Computed values

Formula; Space group; System; measured; Functional; Remark; Result
In₂STe₂; Cc, No. 9; -; -; PBEsol; -; atomic volume 32.5 Å³ per atom
AlInCdSe₃Te; P1, No. 1; -; -; r²SCAN; -; longest Al–neighbour distance in the first coordination sphere 2.630 Å
InCuPt₂; Cmmm, No. 65; -; -; r²SCAN; without LO-TO splitting; highest phonon wavenumber at q = 0 (without LO–TO splitting) 210 cm^-1
Eu4MgSe2Te3; R3m; -; -; PBEsol; -; formation energy from the elements -1.65 eV/atom
Ta₂ZrC; Cmmm, No. 65; +2% isotropic strain within the (001) plane; -; optPBE-vdW; without LO-TO splitting; highest phonon wavenumber at q = 0 (without LO–TO splitting) 712 cm^-1
RuNbK₂O₆; P4/mmm, No. 123; -; -; r²SCAN; -; "electronic DOS in a window of about ±0.2 eV centered on the Fermi energy 0.233 states/eV per atom; spin polarisation near the Fermi level 48.54 %"
AlGa₃P₂Bi₂; C2, No. 5; -; -; PBEsol; -; K0 60 GPa
HfLi₃NaS₄; P4̄3m, No. 215; -; -; PBEsol; -; "mean electronic dielectric constant ε∞ 3.435; mean long-wavelength refractive index 1.853; birefringence Δn (ne − no) 0.000"
Cd₂AuHf; F4̄3m, No. 216; -; -; r²SCAN; doubtful; calculated density 12.84 g/cc
coesite (silica); -; +1.2% isotropic strain within the (100) plane; unstrained SiO2 (phase not stated): band gap 9.0 eV (indirect); PBEsol; -; calculated bandgap energy 5.49 eV
LiBiTi2O6; P4mm; -; -; MACE-MPA-0+D3(BJ) (machine-learned potential); -; formation energy from the elements -2.63 eV/atom
Ir₃WO₈; R3̄, No. 148; -; -; r²SCAN; -; electron-phonon resistivity at 300 K 30.9 μΩ-cm
Ti2WAl9; Fmmm; -; -; EAM (force field); doubtful: it relaxed to a cell whose proportions differ from the given one's by over 8%; atomic volume 16.8 Å³ per atom
Pb₂BeMgAs₄; I4̄, No. 82; -; -; rSCAN; doubtful: the gap is so narrow that the bands may be crossed or inverted; calculated bandgap energy 0.03 eV
Y₅C; R3̄m, No. 166; using the La₅C cell parameters; -; rVV10; -; electronic DOS in a window of about ±0.2 eV centered on the Fermi energy 1.398 states/eV per atom
IrKS₂; P3̄m1, No. 164; -; -; r2SCAN+SOC; -; directionally averaged hole effective mass (harmonic mean) 1.074 m₀